DFT results

Within HISS, AgAl4 (I4/mmm, tetragonal) is found to have a lowest optical phonon at the zone centre (negative if imaginary) of 64.16 cm⁻¹.

Within HSE, cadmium sulphate (Cmcm, orthorhombic) is found to have a computed band gap of 5.04 eV.